Simulation summary

| compound | symmetry | case | method | remark | substitution energy [eV] |
|---|---|---|---|---|---|
| costibite CoSbS | Pmn21 | Nb substituting for Sb, 1 in 8 | r2SCAN+rVV10 | doubtful: it includes the strain energy of another functional's geometry | 0.60 |